First-principles data

Si, S_Si–Zn_Si pair, charge +1, spin 1/2, about Cs symmetry, nucleus: Si with 4 Si at 2.35 to 2.36 Å, 3.81 Å from the atom with the most spin, mean of 2 alike, the lower in isotropic coupling's size of 2 such by HSE06 (remark: probably depends on the cell's size; the isotropic part lacks core polarization) => ²⁹Si isotropic hf coupling (A_xx + A_yy + A_zz)/3 -3.71 MHz, ²⁹Si anisotropic HFCC A_aniso (A∥ = A_iso + 2A_aniso) -2.50 MHz
C (Fd-3m), Be on C's site next to O on C's site, in its lowest form at each charge by DD-r²SCAN => relaxation volume at charge -1, Fermi level at the top of the valence band 5.6 Å³, relaxation volume of the defect with charge -1, electron chemical potential at the CBM 4.7 Å³, min. slope of formation energy vs. (001) biaxial tensile strain across orientational variants of the defect, q = -1, E_F = VBM -325 meV/%, upper bound over defect orientations of the formation energy change per unit tensile biaxial strain in the (001) plane, charge -1, Fermi level at VBM -223 meV/%, lowest slope of formation energy vs. tensile strain among defect orientations, uniaxial stress along [110], charge -1, Fermi level at the valence band maximum -256 meV/%, upper limit over orientations of the formation energy vs. tensile strain slope, uniaxial stress along [110], charge -1, Fermi energy at the valence band edge -65 meV/%